Calculated properties

W7Cr6 (space group R-3m), (10-11) surface, 4.1 Å film
functional: r2SCAN meta-GGA
remark: doubtful: the cells may be in different spin or electronic states, so their differences needn't come from the stated change
surface energy: 3.30 J/m²

YZnNiGe2 (space group I-4m2), (100)-oriented surface, 4.0 Å thick
functional: r²SCAN+rVV10
surface energy: 1.50 J/m²

LiSnAs (space group R-3m), (10-11)-oriented surface, 14.4 Å thick
functional: r2SCAN meta-GGA
remark: doubtful: it includes the strain energy of another functional's geometry
surface energy: 0.33 J/m²

ordered Mg1.5Zn4.5Al (space group Immm), (010)-oriented surface, 9.5 Å thick
functional: r2SCAN meta-GGA
surface energy: 1.05 J/m²

MgHg2Te3 (space group Cmc21), (100)-oriented surface, 20.6 Å thick
functional: DFT (PBEsol)
surface energy: 0.14 J/m²

AuCu (space group I41/amd), (100)-oriented surface, 11.3 Å thick
functional: DFT (PBEsol)
surface energy: 1.46 J/m²

BaIrGa2 (space group P63/mmc), (10-10)-oriented surface, 7.4 Å thick
functional: vdW-DF-cx
remark: doubtful: it includes the strain energy of another functional's geometry
surface energy: 1.21 J/m²

Ba3Mg2Zn (space group P4/mmm), (110)-oriented surface, 11.6 Å thick
functional: DFT (PBEsol)
surface energy: 0.47 J/m²

YScAg4 (space group Cmmm), (100) surface, 7.6 Å film
functional: r²SCAN+rVV10
surface energy: 1.30 J/m²

Zr6CO2 (space group P-31m), (10-10)-oriented surface, 19.5 Å thick
functional: HSE06 hybrid DFT
remark: doubtful: it includes the strain energy of another functional's geometry
surface energy: 1.63 J/m²

Ti2TaZn (space group P4/mmm), (110)-oriented surface, 9.1 Å thick
functional: MACE-MPA-0 (machine-learned potential)
remark: doubtful: the cells may differ in a second way, such as a distortion that only some of them made, so their differences needn't come from the stated change
surface energy: 1.74 J/m²

ZrPtPdIn (space group F-43m), (110)-oriented surface, 6.9 Å thick
functional: r²SCAN+SOC
remark: doubtful: it includes the strain energy of another functional's geometry
surface energy: 1.39 J/m²

MgHfZrPd (space group P4mm), (110)-oriented surface, 13.8 Å thick
functional: HSE06 hybrid DFT
remark: doubtful: it includes the strain energy of another functional's geometry
surface energy: 1.65 J/m²

CoIn8 (space group P-62m), (10-10)-oriented surface, 13.5 Å thick
functional: DFT (PBEsol)
surface energy: 0.57 J/m²

InGa3Al2N6 (space group P31m), (10-10) surface, 4.8 Å film
functional: DFT-LDA
remark: doubtful: it includes the strain energy of another functional's geometry
surface energy: 2.31 J/m²

CaCo2B2N (space group I4/mmm), (100)-oriented surface, 3.4 Å thick
functional: PET-OMat-S (machine-learned potential)
surface energy: 1.85 J/m²

NbSn (space group Cmcm), (001)-oriented surface, 4.4 Å thick
functional: r2SCAN meta-GGA
surface energy: 1.62 J/m²

La2S3 (space group C2/m), (010)-oriented surface, 18.9 Å thick
functional: HISS
remark: doubtful: it includes the strain energy of another functional's geometry
surface energy: 0.43 J/m²

CaMg5Cu2 (space group Immm), (100)-oriented surface, 10.2 Å thick
functional: r2SCAN meta-GGA
surface energy: 0.86 J/m²

Ca4S3 (space group R-3m), (10-11)-oriented surface, 3.4 Å thick
functional: HSE06 hybrid DFT
remark: doubtful: it includes the strain energy of another functional's geometry
surface energy: 0.74 J/m²

PtAu4Ag4 (space group I4/mmm), (001) surface, 8.2 Å film
functional: HSE06 hybrid DFT
remark: doubtful: it includes the strain energy of another functional's geometry
surface energy: 0.99 J/m²

AgCu2Al4 (space group I4mm), (100) surface, 6.9 Å film
functional: HSE06 hybrid DFT
remark: doubtful: it includes the strain energy of another functional's geometry
surface energy: 1.07 J/m²

Ta5Ru (space group C2/m), (100)-oriented surface, 14.5 Å thick
functional: MACE-MPA-0 (machine-learned potential)
surface energy: 2.90 J/m²

ScTiP (space group P4/nmm), (101)-oriented surface, 13.1 Å thick
functional: r2SCAN meta-GGA
surface energy: 2.21 J/m²